Computed values

[DD-PBE0 on HSE06 geometries] diamond-cubic Ge [Fd-3m], Cu at a substitutional site, at the measured lattice, charge 0, spin 1/2, about Cs symmetry, nucleus: Ge with 4 Ge at 2.45 to 2.46 Å, 3.99 Å from the atom with the most spin, mean of 2 alike (remark: probably depends on the cell's size; sensitive to the k-mesh): integrated spin magnetization in the atom's Voronoi volume = 0.035 electrons